Formula; Space group; System; Functional; Remark; Result
CH3CH2CH(a) → CH3CH2C(a) + H(a) on the Al-terminated (001) face of θ-CuAl2; -; -; harmonic transition-state theory on r²SCAN+rVV10//rev-vdW-DF2; "the same calculation in rev-vdW-DF2 missed its lab check on barriers; the surface itself rearranges"; "lg(k_fwd/s⁻¹) at 200 °C -1.6; lg(k_fwd/s⁻¹) at 300 °C 1.0; lg(k_fwd/s⁻¹) at 400 °C 2.9; base-10 logarithm of the per-site reverse rate constant in s⁻¹ at 300 °C and unit coverages 4.9"
Ru(0001) slab with an ordered (2×2) overlayer of O adatoms in threefold hcp positions (¼ monolayer); -; "Cl atom (bonded to Ru of the surface; one of 3 alike) of reacted InCl3 (split into In (on Ru) and 3 × Cl (on Ru)), coverage 0.99 per nm²"; r²SCAN ΔSCF on r²SCAN+rVV10 geometries; "its lab check passed, but had no case like this; other products may be lower"; EB(Cl 2p3/2) (EF = 0, calibrated to one experimental line) 197.25 eV
an isolated pair of neutral Re and Bi atoms; -; lowest electronic state found, positive if the Bi end is positive; scalar-relativistic r²SCAN; -; "electric dipole moment μ(r = 1.6 Å) 0.69 D; electric dipole moment μ(r = 1.8 Å) -0.74 D; electric dipole moment μ(r = 2 Å) -0.75 D; electric dipole moment μ(r = 2.2 Å) -0.63 D; electric dipole moment μ(r = 2.4 Å) -0.45 D"
organosilicate glass (SiCOH) with two methyl groups to three Si (modelled as Si27C18O45H54); -; reaction Si-CH3 + H2 → Si-H + CH4 of one molecule with one Si-CH3 bond, at one 1.83 Å bond picked as typical, with the attacked Si bonded to 3 O and 1 C, and the leaving C to 3 H and 1 Si at angles of 109°, 111° and 112° to the bond; r²SCAN+rVV10; "this method missed its lab check on reaction energies; the glass is a bond-switching model"; "free energy change of the reaction at 25 °C with the by-product evolved as gas and every gaseous species at 1 bar 0.02 eV; free energy change of the reaction at 400 °C with the by-product evolved as gas and every gaseous species at 1 bar -0.03 eV; free energy change of the reaction at 900 °C with the by-product evolved as gas and every gaseous species at 1 bar -0.03 eV"
polar orthorhombic (Pca21) HfO2 with Lu on 3.12% of the cation sites and Nb on 3.12% of the cation sites; -; stress-free, one quasi-random Hf30LuNbO64 cell, single domain, axis 1 the long one and 3 along the polarization as counted from fluorite; HSE06 hybrid DFT; not checked against measurements; "piezoelectric stress constant e33 -1.31 C/m²; piezoelectric stress constant e31 -2.03 C/m²; piezoelectric stress constant e32 -1.46 C/m²; piezoelectric stress constant e15 -0.33 C/m²; piezoelectric stress constant e24 0.57 C/m²"
hydroxylated wz-ZnO(0001) (5.6 μ-OH nm⁻²); -; reacted acetylacetone (enol) (split into C5H7O2 (on Zn) and H (on O)), coverage 0.92 per nm²; r²SCAN on r²SCAN+rVV10 geometries; "the slab has an unscreened polarization field; other products may be lower"; adsorbate-induced vacuum level shift relative to the adsorbate-free surface 0.31 eV
low-density a-InGaZnO4 (ρ = 5.53 g/cm³); -; "Ga atom (bonded to 4 O; 3.93 Å from the defect) at interstitial H (charge -1; as H on metal; nearest metals Zn at 1.7 Å, Zn at 1.7 Å, Ga at 3.3 Å, Zn at 3.5 Å and In at 3.7 Å)"; r2SCAN meta-GGA; "such values missed their lab check; a learned potential made the glass; usually not the lowest form at this charge"; "gallium-71 quadrupolar coupling C_Q 19.4 MHz; electric field gradient asymmetry parameter 0.69"
quartz (silica); P3221; point defect Ce_Si; r2SCAN meta-GGA; -; "dNN(Ce–O) at q = -1 2.18 Å; displacement of Ce from the lattice site in charge state -1 0.33 Å"
I-atom loss on electron ionization of gaseous SiFI2 (products: SiFI⁺ + I + 2 e⁻); -; -; CCSD(T)//ωB97X-D3(BJ); not checked against measurements; thermodynamic energy threshold E_thr at 0 K 10.74 eV
baddeleyite (zirconium dioxide); -; point defect N_i, charge -2, spin 1/2, about C1 symmetry, nucleus: N with 3 Zr at 2.12 to 2.18 Å and 2 O at 2.20 to 2.42 Å, part of the defect and with the most spin; HSE06 hybrid DFT; this charge is never the stable one; "isotropic hyperfine parameter A_iso of ¹⁴N 20.3 MHz; dipolar hyperfine coupling T of ¹⁴N (A∥ = A_iso + 2T) 34.6 MHz; ¹⁴N nuclear quadrupole coupling constant 5.00 MHz; asymmetry parameter η 0.22; Voronoi atomic spin population ρ 0.750 electrons; s-orbital spin population in the atom's PAW sphere 0.017 electrons"
gaseous SnCl4(thf); -; name: tetrachloro(tetrahydrofuran)tin; ωB97X-D3(BJ); -; "Sn partial atomic charge (Hirshfeld) 0.53 e; least positive chlorine partial atomic charge (Hirshfeld) -0.21 e; Hirshfeld charge of the most positive chlorine atom -0.17 e; Hirshfeld charge on the tetrahydrofuran ligand 0.20 e"
one Rh atom on free-standing pristine monolayer 1H-MoTe2; -; -; r²SCAN+rVV10; "not checked against measurements; a trap on the path costs more to leave"; penetration barrier through the sheet from the landing site 0.82 eV
gas-phase reaction BH3(NMe3) → BH3 + NMe3; -; -; a collision-limit estimate on ωB97M-V//PBE0-D3(BJ); not checked against measurements; "maximum possible log10 k∞ at 200 °C, k∞ in s⁻¹ 1.4; maximum possible log10 k∞ at 300 °C, k∞ in s⁻¹ 4.3; maximum possible log10 k∞ at 400 °C, k∞ in s⁻¹ 6.4"
TiN (titanium nitride); Fm-3m; γ-line for a rigid shift of 1/2[1-10] on the (110) plane; PBEsol on r²SCAN geometries; not checked against measurements; γ_usf with in-plane atomic positions held fixed and relaxation along the plane normal 1549 mJ/m²
H-terminated Si(110) (one H per surface Si atom); -; "etch step H2O2(g) → H2O (near the surface, with no covalent bond to it) + O (on the site's own Si and its neighbour Si), with the surface's Si-Si (the named bond) parted (the first reaction of H2O2 near the Si-Si chain bond of (*Si)(*SiH)SiF2; once the site has reacted with 1 HF), 1.25 nm² cell"; HSE06-D3(BJ)//r²SCAN+rVV10; its k-points omit Γ, so the gap may be too wide; "theoretical E_gap (thin slab, incl. surface states, before reaction) 2.49 eV; E_HOMO (slab, before reaction, vs. vacuum) -5.75 eV; E_LUMO − E_vac of the slab before reaction -3.26 eV; theoretical thin-slab bandgap (transition state, surface states included) 1.97 eV; theoretical Eg of the thin slab with adsorbed products, surface states included 2.49 eV"
interstitial N at the coincidence interface of tetragonal MoSi2(110) with bcc Ta(110); -; one solute atom per 1.06 nm², matched at 3:7 surface cells, rotated by 24.7°, Ta strained by 1.4% and -3.1%; r2SCAN meta-GGA; "not checked against measurements; an idealized interface, with no sites tried inside the Ta"; minimum segregation energy over all sites, referenced to an interstitial site in bulk MoSi2 (negative = attractive) -5.39 eV
amorphous indium gallium oxide with an atomic In:Ga ratio of 2:1; -; "O atom (bonded to 2 In and 1 Ga; 3.85 Å from the defect) at interstitial H (charge -1; as a hydroxyl; nearest metals Ga at 2.3 Å, In at 2.6 Å, Ga at 2.7 Å, In at 3.0 Å and Ga at 3.5 Å)"; HSE06 on r²SCAN geometries; "such values missed their lab check; a learned potential made the glass; it may ionize in a larger cell; metals trap two of the electrons, and in HSE06 such forms are almost never as stable as charge +1; includes a lasting rearrangement of the glass"; NQCC C_Q for ¹⁷O 5.72 MHz
clean InAs(111)B(2×2) slab; -; reaction H2S(g) → SH* + H* (dissociative adsorption) at two atoms of one trimer (bare As and bare As), 1.92 nm² cell; rev-vdW-DF2//r²SCAN+rVV10; r2SCAN+rVV10 missed its lab check on barriers; "Ea from the adsorbed state 1.46 eV; transition-state energy relative to the separated reactants 1.25 eV; effective energy barrier (largest climb from any state to any later state on the path) 1.46 eV"
two-atom system of uncharged Y and Cs in free space; -; lowest electronic state found, spin-unrestricted; scalar-relativistic r²SCAN; -; "mean-square total spin ⟨S²⟩ at a distance of 0.8 Å 0.00; mean-square total spin ⟨S²⟩ at a distance of 0.9 Å 0.00; mean-square total spin ⟨S²⟩ at a distance of 1 Å 2.01; mean-square total spin ⟨S²⟩ at a distance of 1.1 Å 2.01; mean-square total spin ⟨S²⟩ at a distance of 1.2 Å 0.00; mean-square total spin ⟨S²⟩ at a distance of 1.3 Å 2.01"
hydroxylated (001) face of monoclinic-phase HfO2 bearing 7.6 bridging OH groups per square nanometer; -; "C atom (in C6H16HfN2; bonded to 2 H, N and C; one of 2 alike) of the adsorbed product of the step O-H* + O-Hf(NEtMe)3* → (O)2Hf(NEtMe)2* + HNEtMe (earlier: Hf(NEtMe)4 binds at O-H and loses NEtMe as HNEtMe), coverage 0.95 per nm²"; PBEsol ΔSCF on r²SCAN+rVV10 geometries; "not checked against measurements; the product may have lower forms"; shift in C 1s core binding energy relative to carbon attached to 2 H, N and another C in Hf(NMeEt)4 gas -0.13 eV
two-atom system of uncharged Br and Zr in free space; -; lowest electronic state found, spin-unrestricted; scalar-relativistic r²SCAN; -; "mean-square total spin ⟨S²⟩ at a distance of 0.3 Å 0.75; mean-square total spin ⟨S²⟩ at a distance of 0.35 Å 0.75; mean-square total spin ⟨S²⟩ at a distance of 0.4 Å 0.75; mean-square total spin ⟨S²⟩ at a distance of 0.45 Å 3.75; mean-square total spin ⟨S²⟩ at a distance of 0.5 Å 0.75; mean-square total spin ⟨S²⟩ at a distance of 0.6 Å 0.75"
gas-phase dissociative ionization e⁻ + GaMe(NMe2) → Ga(NMe2) + CH3⁺ + 2 e⁻; -; -; PBE0-D3(BJ)//ωB97X-D3(BJ); not checked against measurements; thermodynamic energy threshold E_thr at 0 K 11.13 eV
amorphous In-Ga-Zn oxide (In:Ga:Zn = 2:1:2); -; In atom (bonded to 5 O at 2.06 to 2.23 Å), defect-free, quenched sample 4; LAK on r²SCAN geometries; "such values missed their lab check, which had only other elements; a learned potential made the glass"; C_Q (e²qQ/h) of ¹¹⁵In 83 MHz
SiFI3* → SiFI2* + I* on Ni/Si-terminated NiSi(111); -; -; harmonic transition-state theory on optB88-vdW//rev-vdW-DF2; the same calculation in rev-vdW-DF2 missed its lab check on barriers; "lg(k_fwd/s⁻¹) at 200 °C 11.5; lg(k_fwd/s⁻¹) at 300 °C 11.7; lg(k_fwd/s⁻¹) at 400 °C 11.9; base-10 logarithm of the per-site reverse rate constant in s⁻¹ at 300 °C and unit coverages -3.6; log10 of the reaction probability per gas-surface collision at 300 °C 0.0"
Co (cobalt); Fm-3m; unsupported 0.73-nm-thick nanosheet with (110) faces, made, 6 atomic layers; RPBE on rescaled PBEsol geometries; -; "highest atom-resolved magnetic moment 1.86 Bohr magnetons; minimum atomic magnetic moment m_min (negative when opposite to the largest moment) 1.65 Bohr magnetons; net total of the atom-resolved magnetic moments (6-atom cell) 10.46 Bohr magnetons"
InP (F-43m) at a substitutional Mg doping level of 3.1×10²⁰ cm⁻³ (In-site dopant fraction x = 1.56%); -; periodic array of neutral dopants, at the undoped r2SCAN+rVV10 lattice, no spin-orbit coupling; r2SCAN meta-GGA; not checked against measurements; rms hole–impurity matrix element times supercell volume at momentum transfer 0.46 Å⁻¹, 0.16 eV from the band edge 22 eV Å³
gas-phase dissociative ionization e⁻ + EtNH2 → CH2NH2 + CH3⁺ + 2 e⁻; -; parent molecule: ethylamine; B2GP-PLYP-D3(BJ)//ωB97X-D3(BJ); this method's mean absolute error is over its lab check's limit; thermodynamic energy threshold E_thr at 0 K 13.14 eV
diamond (carbon); -; point defect Si_i; DD-RSH-CAM; "a lower state may be missing; a charge may not be stable; this method missed its lab check"; "highest thermodynamically stable charge state 2 e; lowest stable charge state -2 e"
gaseous AsH2Cl; -; name: chloroarsine; ωB97X-D3(BJ); -; "As–H distance (center to ligand) 1.519 Å; R_As–Cl 2.180 Å; ∠Cl–As–H 95 deg; angle H-As-H 92 deg"
+3.0% in-plane-strained GaN(10-10) with no spectator adsorbates; -; "reaction NH3(g) + CH3* → NH2* + CH4(g) (exchange with a surface group; the molecule's H atom bonds to the surface group's C atom, and the rest of the molecule stays on the surface) at a surface Ga atom, a neighbouring N bears H, 1.40 nm² cell"; HSE06-D3(BJ)//r²SCAN+rVV10; not checked against measurements; "adsorption energy of the reactant before it reacts (negative values mean binding) -1.58 eV; energy change on going from the separated reactants to the separated products 0.17 eV; reaction energy ΔE, separated reactants → adsorbed products (before desorption) -0.20 eV; energy needed to release the adsorbed product into the gas phase 0.37 eV"
Mo3Si (trimolybdenum silicide); Pm-3n; F interstitial migration; r²SCAN+rVV10 + harmonic transition-state theory on rescaled r²SCAN geometries and vibrations; "not checked against measurements; most of the impurity would be trapped at vacancies, so a measured diffusivity would be lower"; "base-10 logarithm of the diffusivity D (m²/s) at 100 °C -12.0; base-10 logarithm of the diffusivity D (m²/s) at 400 °C -9.7; base-10 logarithm of the diffusivity D (m²/s) at 800 °C -8.7; effective activation energy of diffusivity, −kB d(ln D)/d(1/T), at 400 °C 0.37 eV; base-10 logarithm of the Arrhenius prefactor for diffusion in m²/s at 400 °C -7.0"
gas-phase ion-pair formation e⁻ + Ta(NEt)H3 → Ta(NEt)H2⁺ + H⁻ + e⁻; -; -; r²SCAN-D4//ωB97X-D3(BJ); not checked against measurements; thermodynamic energy threshold E_thr at 0 K 9.72 eV